DFT (r2SCAN) run on CaF2 [P42/mnm] finished: formation energy = -4.2 eV per atom; vs measured: CaF2 (fluorite, Fm-3m): formation enthalpy -1219.6 kJ/mol (298 K)
DFT (r2SCAN) run on Ta4Nb4Ru [I4/mmm] finished: formation energy = -0.2 eV per atom
DFT (r2SCAN) run on CaSc₅Pd₆ [Cmmm, #65] finished: formation energy = -0.9 eV per atom
DFT (r2SCAN) run on Y₈C₃OSe₃ [R3̄m, #166] finished: formation energy = -1.5 eV per atom